Computed values

crystal; space group; case; functional; result
BaPdZn₂ intermetallic; R3m; (112̄0) facet, 6.6 Å film; hybrid DFT (HSE06); electron work function 2.85 eV
double perovskite Ba₂MgUO₆; -; Sr substitutional on Ba, 1 in 8; DFT (r2SCAN); "calculated largest energy gap near the Fermi level 2.317 eV; calculated E_gap (HOMO-LUMO) 2.317 eV"
brownmillerite Ca₂Al₂O₅; -; Sb substitutional on Ca, 1 in 8; DFT (r2SCAN); substitutional energy 7.16 eV
V₂Mo intermetallic; Fd3̄m; -; DFT-LDA; DOS within ~0.4 eV of E_F 0.887 states/eV per atom